| crystal | functional | r(Ti–C) of the reacting bond in the first reactant [Å] | Ti–C Mayer bond order in the first reactant (reacting bond) | first reactant's Hirshfeld charge on titanium [e] | separation between the H and N atoms of the second reactant's reacting bond [Å] | Mayer bond order of the reacting H-N bond in the second reactant |
|---|---|---|---|---|---|---|
| the gas-phase protolysis Ti(CH3)2Cp2 + N2H4 → Ti(NH2NH)(CH3)2Cp + CpH | ωB97X-D3(BJ) | 2.36 | 1.91 | 0.34 | 1.02 | 0.99 |
| Ti(CH₃)Cl₃ + (CH₃)₂NNH₂ → Ti(CH₃N(CH₃)NH)Cl₃ + CH₄ (protonolysis, gas phase) | ωB97X-D3(BJ) | 2.01 | 1.20 | 0.45 | 1.01 | 0.99 |